Calculated properties

- RhSe2 (Pa-3), on the lattice of CoSe2: PBE density of states within about 0.4 eV of the Fermi energy 0.653 states/eV per atom
- C54 Si₂Ti (Fddd), -0.75% uniaxial strain along [010]: PBE density of states within about 0.2 eV of the Fermi energy 0.371 states/eV per atom, E_strain 0.844 meV/atom, uniaxial stress σ (positive in tension) -2.416 GPa